Simulation summary

[transition-state theory on rev-vdW-DF2//r2SCAN+rVV10] Cu(111) (clean surface), reaction Ru(dmpd)2 → C14H21Ru* + H* (by C-H scission; Ru(dmpd)2 = bis(2,4-dimethylpentadienyl)ruthenium) at a full inhibitor layer of aniline (bound by aniline → C6H6N* + ½ H2; 5.4 per nm²), 1.48 nm² slab cell, gas phase at 10 Pa (remark: not checked against measurements; a surface atom is drawn up, over an unknown barrier; from a constrained structure, not a true saddle; the final products' energy is unknown; with estimated vibrations): log₁₀ of the net reaction rate per surface site (s⁻¹) at 150 °C, side reactions ignored = -36.3, log₁₀ of the net reaction rate per surface site (s⁻¹) at 250 °C, side reactions ignored = -29.5, log₁₀ of the net reaction rate per surface site (s⁻¹) at 350 °C, side reactions ignored = -24.8
[optB88-vdW//r2SCAN+rVV10] amorphous HfO2 with 6.7 OH per nm², reaction C6H15Si* + H2O → C6H16OSi + H* at a full inhibitor layer of butyl(dimethylamino)dimethylsilane (bound by SiMe2(nBu)(NMe2) + H* → SiC6H15* + C2H7N; 2.5 per nm²), 1.19 nm² cell (remark: r2SCAN+rVV10 missed its lab check on layers' densities and losses; one patch of a glass that a learned potential made): final-state energy with products adsorbed, relative to reactants at infinite separation = -0.19 eV
[transition-state theory on optB88-vdW//r2SCAN+rVV10] bare Ru(0001), reaction [C8H17S]* + HfCp(NMe2)3 → NMe2* + [C8H17S]Hf(C5H5)(NMe2)2 (HfCp(NMe2)3 = (cyclopentadienyl)tris(dimethylamido)hafnium) at a full inhibitor layer of 1-octanethiol (bound by OctSH → C8H17S* + ½ H2; 5.7 per nm²), 1.57 nm² cell, gas at 10 Pa (remark: not checked against measurements; from a constrained structure, not a true saddle; with estimated vibrations): log10 of the surface reaction rate constant relative to the adsorbed state, k in s⁻¹, T = 250 °C = -90.1
[r2SCAN+rVV10] bare W(110), reaction Ru(acac)3 → Ru(acac)2* + acac* (Ru(acac)3 = tris(acetylacetonato)ruthenium), 1.48 nm² cell (remark: this method missed its lab check on barriers; a higher saddle may lie on the way; a lower path may exist; a structure isn't fully relaxed): ΔETS (vs. separated reactants) = -6.27 eV